compound, space group, case, lab value, method, remark, result
glassy Sb15Te85 (at.%), -, -, -, r2SCAN with HSE06's shift, -, theoretical Tauc gap 0.709 eV; refractive index at a wavelength of 1550 nm 4.721
Y6NiBr10, P-1, -, -, HSE06 + SOC, -, "intrinsic S(900 K) along the σ_max axis -257 uV/K; Seebeck coeff. (intrinsic, 2nd most conductive direction, 900 K) -387 uV/K"
uranyl dichloride, Pnma, at T = 300 K, -, r2SCAN, -, κ_ph 1.8 W/(m K); κ_lat without phonon-isotope scattering 1.9 W/(m K); phonon thermal conductivity for a grain size of 100 nm 1.5 W/(m K); thermal diffusivity due to phonons 1.1 mm²/s; heat-capacity-weighted anharmonic linewidth-to-frequency ratio in percent 2.4
La3Ni3Ga2, Cmcm, -, -, r2SCAN, -, EFG V_zz (Ga) -4.19 ×10²¹ V/m²; Ga quadrupolar asymmetry parameter η_Q 0.92; modulus of the gallium nuclear quadrupole coupling e²Qq/h 17.3 MHz; highest Ga NQR frequency 9.81 MHz
Co5Ir2, C2/m, -, -, r2SCAN + SOC, -, magnetocrystalline anisotropy constant 6.93 MJ/m³; magnetic anisotropy ΔE 0.74 meV per magnetic atom; anisotropy field 11 T; hardness parameter κ 1.86; theoretical maximum energy product 503 kJ/m³
cubic antiperovskite Ca3GeO, Pm-3m, N on Ge's site, -, HSE06, -, (+1/0) CTL above the VBM 0.37 eV; donor ionization energy (+1/0) 0.12 eV
Ca2RuPt3Si4, P-4m2, -, -, r2SCAN, -, EFG V_zz (Ru) 1.33 ×10²¹ V/m²
LiPb2CeSe4, P2/m, -, -, r2SCAN+rVV10, -, ⟨V_Bader⟩(Li) 4.4 Å3; ⟨V_Bader⟩(Pb) 25.4 Å3; ⟨V_Bader⟩(Ce) 21.2 Å3; ⟨V_Bader⟩(Se) 35.4 Å3
PrNpO4, R-3m, -, -, r2SCAN, 4f levels left out, ΔE_f with SOC -3.565 eV/atom
Ag2IrBr4F2, C2/m, -, -, r2SCAN+rVV10, -, "unsigned on-site spin magnetic moment (Ir, w/ SOC) 0.09 μ_B; total spin moment M_spin with spin–orbit coupling (SOC) 0.21 μB per formula unit"
PrPtSi, I41md, -, -, r2SCAN, -, EFG V_zz (Pt) 40.2 ×10²¹ V/m²; Pt quadrupolar asymmetry parameter η_Q 0.10
hexagonal barium aluminum oxide, P63, "La-on-Ba substitution, 2a (0, 0, 0), allowed μ_i giving the lowest defect ΔH_f", -, r2SCAN with HSE06 band edges, further charges may be stable, formation energy E_f of the defect with charge +1 for a Fermi level at the top of the valence band -3.73 eV
BaPt4Ga2, P42/mnm, -, -, r2SCAN, -, EFG V_zz (Pt) -11.8 ×10²¹ V/m²; Pt quadrupolar asymmetry parameter η_Q 0.63
Mg2CrO4, C2/c, -, -, r2SCAN + SOC, -, magnetocrystalline anisotropy constant 0.20 MJ/m³
LaPt3Cu2, P6/mmm, -, -, r2SCAN, -, EFG V_zz (Pt) -29.5 ×10²¹ V/m²; Pt quadrupolar asymmetry parameter η_Q 0.40
Y2Pt2Au, P4/mbm, -, -, r2SCAN, -, modulus of the gold nuclear quadrupole coupling e²Qq/h 367 MHz; highest Au NQR frequency 183 MHz
dhcp cobalt metal, P63/mmc, -, "Co (hcp, P63/mmc): magnetic anisotropy constant = 0.45 MJ/m³", r2SCAN + SOC, -, magnetocrystalline anisotropy constant -0.23 MJ/m³; magnetic anisotropy ΔE -0.016 meV per magnetic atom
ZrCo, Cmcm, -, -, r2SCAN, -, mean local plus induced spin moment per Co atom 0.53 μ_B
beta-GaS, P63/mmc, holes, -, r2SCAN + SOC, -, maximum power factor per unit relaxation time (PF/τ) at 600 K 19 ×10¹⁰ W/(m K² s); maximum power factor per unit relaxation time (PF/τ) at 900 K 31 ×10¹⁰ W/(m K² s)
Ca3(PO4)2, R-3m, "N on O's site, site 18h at 0.16 0.84 0.57, in the growth that favours it most", -, r2SCAN with HSE06 band edges, further charges may be stable, formation energy E_f of the defect with charge +1 for a Fermi level at the top of the valence band 0.41 eV
LaNi3Pt2, Cmmm, -, -, r2SCAN + SOC, -, magnetocrystalline anisotropy constant 1.23 MJ/m³; magnetic anisotropy ΔE 0.24 meV per magnetic atom; anisotropy field 15 T; hardness parameter κ 5.96; theoretical maximum energy product 9 kJ/m³
HgAuF5, P-1, -, -, r2SCAN+rVV10, -, modulus of the gold nuclear quadrupole coupling e²Qq/h 198 MHz; highest Au NQR frequency 104 MHz
TiPd5Au2, I4/mmm, -, -, r2SCAN, -, EFG V_zz (Au) 3.57 ×10²¹ V/m²; Au quadrupolar asymmetry parameter η_Q 0.00
Ti6WFe5, Immm, -, -, r2SCAN + SOC, -, magnetocrystalline anisotropy constant 0.23 MJ/m³; magnetic anisotropy ΔE 0.048 meV per magnetic atom; anisotropy field 2.6 T; hardness parameter κ 2.40; theoretical maximum energy product 10 kJ/m³